Calculated properties

compound & symmetry & theory & remark & mixing energy relative to Sc$_{4}$CS$_{3}$ and Sc$_{4}$CSe$_{3}$ in the I4/mmm structure [meV per atom] \\
\hline
Sc$_{4}$CSe$_{2}$S & I$\bar{4}$m2 & BLYP & doubtful: it includes the strain energy of another functional's geometry & 8.905 \\